Calculated properties

CoIrAl<sub>2</sub>O<sub>8</sub> [Immm, No. 71] by GGA-PBEsol => magnetic moment per atom 0.03 Bohr magnetons per atom